First-principles data

Compound  Symmetry  System  expt.  Method  Remark  Result
IrGe  Pnma  (011) surface  -  the study of adsorption in HSE06+D4 (starting from r2SCAN's structures)  -  ΔE_H* (HSE06+D4) -0.70 eV; CO adsorption energy (HSE06+D4) -1.88 eV; E_ads(H) − E_ads(CO) (HSE06+D4) 1.17 eV
chalcopyrite LiGaTe2  No. 122  -  -  r2SCAN+rVV10  -  net spin moment 0.00 μ_B/atom
CuGaGe2P4  No. 82  -  -  HSE  -  calculated E_g (direct) 1.63 eV; calculated E_g (with SOC) 1.37 eV
Ag7CdIn4(100) slab  No. 12  -  -  RPBE  relaxed again to a volume 9% larger than its try's  adsorption energy of atomic sulfur at the GGA-RPBE level -0.55 eV
Sr2PtO4  No. 142  -  -  HSE  -  calculated band gap 2.04 eV
spinel ZnCr2S4  -  -  density = 4.04 g/cm³ (kalininite)  r²SCAN  -  ρ 3.95 g/cm3; decomposition energy (negative if stable) -46 meV/atom; cohesive energy (E_coh) 3.97 eV/atom
Fe2Co13  P-1  -  -  r²SCAN  -  volume per atom 10.9 Å^3/atom
Ca4CuB3N6  Im-3m  -  -  r2SCAN+rVV10  -  formation energy -1.15 eV/atom
MgZr12Al3  Im-3m  -  -  r2SCAN, harmonic  -  r2SCAN-calculated lowest optical vibrational frequency at Γ (minus sign for imaginary modes) 100 cm-1; frequency of the top phonon branch at Γ at the r2SCAN level, ignoring LO-TO splitting 269 cm-1; ω_min at cell-doubling q-points (r2SCAN, negative if imaginary) 29 cm-1; largest imaginary phonon frequency (r2SCAN, given as negative, 0 if none) 0 cm-1; r²SCAN maximum phonon frequency ω_max 269 cm-1; average phonon frequency (r2SCAN) 168 cm-1
Tl3VO4  No. 173  gap: HSE06  -  the Bethe-Salpeter equation (on r2SCAN's bands, from HSE06's gap)  -  energy of the lowest optically active exciton (with E_g from HSE06) 3.07 eV
K2BeF4  No. 62  -  -  r²SCAN  -  ρ 2.70 g/cm3; decomposition energy (negative if stable) -32 meV/atom; cohesive energy (E_coh) 4.61 eV/atom
alpha-HfNI  -  start: r²SCAN  -  GW (G0W0@r2SCAN)  -  calculated band gap 3.35 eV
Hf2BN(01-18) slab  No. 166  -  -  r²SCAN  -  work function 3.77 eV
Mo7Se8  No. 2  -  -  r²SCAN  -  calculated band gap 0.00 eV
MnN  No. 123  -  -  r2SCAN+U  -  calculated band gap 0.00 eV
AlBN2  Pna21  -  -  r²SCAN  -  volume per atom 8.0 Å^3/atom